At the HSE level, a F1 Mn1 Ra1 Sb1(100) slab in P4/nmm (thickness t = 9.0 Å) (remark: not the ground state) shows a calculated bandgap energy of 0.00 eV.
According to HSE, the (110) surface of Hf5CN4 in C2/m (12.1 Å film) has a calculated bandgap energy of 0.00 eV.
According to HSE, a Sr1 Te2(100) slab in I4/mcm (thickness t = 13.8 Å) has a calculated bandgap energy of 1.54 eV.
At the vdW-DF-C09 level, a Co3 Mo1 Ti4(110) slab in P4/mmm (thickness t = 8.5 Å) shows a calculated bandgap energy of 0.00 eV.
According to HISS+SOC, the (100) surface of TiW2NbO8 in Cmmm (10.1 Å film) has a calculated bandgap energy of 0.00 eV.
According to WC, the (100) surface of Ba2HgSbBi in Cmc21 (9.8 Å film) has a calculated bandgap energy of 0.67 eV.
At the HSE level, a Bi2 Cu1 Ti4(101) slab in I4/mcm (thickness t = 6.5 Å) shows a calculated bandgap energy of 0.00 eV.
At the r2SCAN+D3(BJ)-ATM level, the (110) surface of Al2NP in Pmc21 (12.0 Å film) shows a calculated bandgap energy of 1.99 eV.
At the HSE level, F1 O3 Se1 Y1 in P21/m shows a calculated bandgap energy of 5.59 eV.
At the r2SCAN+SOC level, the (010) surface of Ti2IrSi2 in C2/m (7.7 Å film) shows a calculated bandgap energy of 0.00 eV.
At the GGA-PBEsol level, the (010) surface of InGaP2 in Cm (4.0 Å film) shows a calculated bandgap energy of 1.75 eV. In the lab, bulk Ga0.5In0.5P (alloy, F-43m) shows a band gap of 1.9 eV (298 K, direct, random alloy (disordered Ga/In)).
According to revPBE0, Au1 C2 K1 in C2/m has a calculated bandgap energy of 3.56 eV.